Computed values

Q: What does HSE06@PBE give for the (010) surface of HfZrO4 (space group P21/m) (5.4 Å film)?
A: The IP is 7.0 eV.

Q: What does PBE+D3(BJ) give for a two-dimensional structure of monoclinic Hf₂ZrSe₆ (space group C2/m) (2-layer slab) (remark: doubtful)?
A: The cleaving energy is 0.5 J m⁻².

Task: estimate the PBE result for a (001)-oriented surface of orthorhombic Zr₃VO₈ (space group Immm) (3.4-Å-thick slab) (remark: doubtful).
Answer: density of states within about 0.2 eV of the Fermi energy 0.093 states/eV per atom, spin polarization near EF 88.52 % and largest atomic spin magnetic moment 0.129 Bohr magnetons

Task: estimate the PBEsol result for a neutral indium-on-gallium antisite defect (InGa) in trigonal InGaN₂ (space group P3m1) (supercell size: 36 atoms).
Answer: average outward displacement of the defect's nearest neighbors 0.151 Å and largest displacement of a host atom 0.154 Å